amorphous indium-zinc oxide (2:1 In:Zn), O atom (neighbours Zn at 1.99 Å (which has 4 O), In at 2.09 Å (6 O), In at 2.11 Å (4 O), In at 2.22 Å (6 O); 3.51 Å from the defect) at an O vacancy (charge 0; the missing O was bonded to 3 In; nearest metals In at 1.7 Å, In at 2.1 Å, In at 3.4 Å, In at 3.6 Å and In at 3.8 Å), 1 eV broadening, energy scale calibrated to ZnO's measured peak by LAK with a full core hole on r2SCAN geometries (remark: such values missed their lab check; a learned potential made the glass; it may ionize in a larger cell) -> O K-edge absorption onset at a cross section of 0.25 Mb 532.21 eV, O K-edge XAS intensity-weighted average energy (IWAE, 528–548 eV) 538.60 eV, photon energy of the 1st of 3 absorption maxima at the oxygen K edge 535.5 eV, position of the 2nd of 3 oxygen K-edge absorption peaks 539.5 eV, O K-edge XANES peak position (peak 3 of 3) 541.8 eV
TaCl5 adsorbed on hydroxylated wurtzite ZnO(0001), with 5.6 bridging OH per nm², coverage 0.92 per nm², reacted: split into TaCl4 (on O and Zn) and Cl (on Zn), 1 Ta-Cl bond opened by r2SCAN+rVV10 (remark: not checked against measurements; the slab has an unscreened polarization field; other products may be lower) -> ΔE_ads, reactive, from the gas phase (exothermic < 0) -4.99 eV